Computed values

reaction Al(CH3CH(CH2)CH3)(iPr-amd)* → Al(iPr-amd)* + CH3CH(CH2)CH3* on Al-terminated NiAl(100), iPr-amd: N,N'-diisopropylacetamidinate / r2SCAN+rVV10//rev-vdW-DF2 (remark: the same calculation in rev-vdW-DF2 missed its lab check) / activation barrier from the adsorbed reactant: 1.59 eV
the reaction CH3CH(CH3)OH* → CH3CH(CH2)OH* + H* on Mo(110) precovered with 3.6 PF3 per nm², 1.12 nm² cell / RPBE//rev-vdW-DF2 (remark: any barrier to entering the layer is left out) / energy of the transition state relative to the gas-phase reactant: 0.74 eV
monoclinic ZrO2 (P21/c), Ga on Zr's site next to a vacancy of O, charge +2, spin 1/2, on the O site with 3 Zr at a mean 2.09 Å, about C1 symmetry, nucleus: O with 3 Zr at 2.02 to 2.26 Å, 2.54 Å from the atom with the most spin / r2SCAN on HSE06 geometries / quadrupole coupling eQVzz/h of ¹⁷O: -1.56 MHz / net spin on the atom (in its Voronoi cell): 0.095 electrons
4H-SiC (P6<sub>3</sub>mc, hexagonal), substitutional Ca impurity at the Si site, 4H polytype, charge +1, spin 3/2, on the quasi-cubic site of Si, about Cs symmetry / PBEsol on HSE06 geometries (remark: such values missed their lab check; a state with opposed spins is lower; the ground state is unsure; not corrected for spin contamination; values under 150 MHz may be the supercell's; D's sign means little) / zero-field splitting D (spin-spin part only): -94 MHz / size of the zero-field splitting E (spin-spin part only): 27 MHz
wurtzite AlN (P6<sub>3</sub>mc, hexagonal), N-site vacancy next to interstitial H, charge -1, C1 but nearly Cs symmetry / r²SCAN / mean distance from H to 2 Al neighbours (for the defect's H): 1.632 Å / net spin moment: 1 μB
overall reaction ZrBr<sub>4</sub>(g) + 8 SiH<sub>3</sub>Cl(g) = ZrSi<sub>2</sub>(s) + 2 SiBr<sub>2</sub>(g) + 4 SiCl<sub>2</sub>(g) + 12 H<sub>2</sub>(g) / rev-vdW-DF2 (remark: this method missed its lab check, putting depositions too far uphill) / electronic reaction energy: 7.91 eV / reaction free energy with each gas at 1 bar (200 °C): 2.07 eV / reaction free energy with each gas at 1 bar (300 °C): 0.99 eV / reaction free energy with each gas at 1 bar (400 °C): -0.10 eV
3-atom Pd cluster on α-cristobalite SiO<sub>2</sub>(101) at 4.9 F nm⁻², unreacted with the surface / r2SCAN+rVV10 (remark: this method missed its lab check; the flat form isn't level) / energy of the heaped or upright form less the flat-lying form: -0.27 eV
Hf(NMe2)4 adsorbed on a free monolayer of MoSe2, coverage 0.66 per nm², intact / RPBE-D3//r2SCAN+rVV10 (remark: not checked against measurements) / adsorption energy (negative if bound): -0.86 eV
polar o-ZrO<sub>2</sub> co-doped on the cation sublattice with Ca (3.12%) and W (3.12%), stress-free, one quasi-random Zr30CaWO64 cell, uniform polarization reversal through the tetragonal structure / r²SCAN (remark: not checked against measurements) / switching barrier: 33.0 meV per formula unit / energy of the reversed state relative to the start, with the dopants left in place: -3.8 meV per formula unit / spontaneous polarization (half the charge switched along c): 50.2 μC/cm²
ordered Ga<sub>0.75</sub>Al<sub>0.25</sub>P (P-43m, cubic), substitutional Be impurity at the Al site, an ordered alloy / r2SCAN with HSE06 band edges (remark: this method missed its lab check) / highest stable charge: 0.00 e / lowest stable charge: -1 e
clean Cu(111), C atom (bonded to 2 H, N and C; one of 2 alike) of intact adsorbed HNEt2, coverage 1.14 per nm² / r2SCAN ΔSCF on r2SCAN+rVV10 geometries (remark: its lab check passed, but had no case like this; the hole is probably overscreened in this small cell) / core-level C 1s binding energy (from the Fermi level, calibrated to one measured line): 285.81 eV
a 4-atom Pd cluster on TiN(111), with a full layer of O in the places of the next N, unreacted with the surface / r2SCAN+rVV10 (remark: this method missed its lab check; an idealized termination) / energy of the heaped or upright form less the flat-lying form: -1.08 eV
zinc blende GaN with Zn on 8.33% of the cation sites and Sn on 8.33% of the cation sites, stress-free, one quasi-random Ga40Zn4Sn4N48 cell / PBEsol (remark: not checked against measurements) / energy relative to the wurtzite phase: -2.7 meV per formula unit
freestanding (010)-oriented HfO<sub>2</sub> thin film 6 cation layers thick, cut from the ferroelectric orthorhombic Pca2_1 phase, polar axis c, with 1 HF taken up on each face per 26 Å² cell / HSE06 on r2SCAN+rVV10 geometries (remark: not checked against measurements; the bare film is only metastable) / energy change from the bare film (per HF taken up, negative if favorable): -2.315 eV
missing oxygen atom in the amorphous In<sub>2</sub>O<sub>3</sub> network, 180-atom sample no. 2 / HSE06 (remark: a learned potential made the glass; not checked against measurements; corrected for the glass's own relaxation) / long-range migration barrier from the deepest site (charge +2): 1.34 eV
non-crystalline In-Zn oxide of metal composition In:Zn = 1:3, Zn atom (bonded to 3 O; to 4 O without the defect; 1.79 Å from the defect) at an O vacancy (charge 0; the missing O was bonded to 2 In and 2 Zn; nearest metals Zn at 1.8 Å, In at 2.2 Å, In at 2.2 Å, Zn at 2.4 Å and Zn at 3.1 Å) / r²SCAN (remark: such values missed their lab check; a learned potential made the glass; it may ionize in a larger cell) / quadrupole coupling C_Q of ⁶⁷Zn: -13.5 MHz / field-gradient asymmetry η: 0.73